DFT results

HSE06 run on orthorhombic Li₂MnFeAs₂O₈ in Pmc2₁ (remark: not the ground state; doubtful: it includes the strain energy of another functional's geometry) finished: energy of mixing from LiMnAsO4 and LiFeAsO4 in the Pnma structure = 0.817 meV/atom